DFT results

At the r²SCAN+rVV10 level, a Mg atom (bonded to 7 C, and to N of the surface) of intact adsorbed MgCp2 on clean, distorted cubic TaN(100) surface (coverage 0.65 × 10¹⁴ cm⁻²) (remark: the thin slab distorts; the surface is metastable, as it has a lower form; partly dissociated, with a bond stretched by over 18%) shows a Mg-C bond length (min) of 2.20 Å, a distance from Mg to its farthest bonded C neighbor of 2.39 Å, an interatomic distance of the Mg-N bond (adsorbate to substrate) of 2.08 Å and a height h above the top non-H atom of the adsorbate-free slab of 1.6 Å.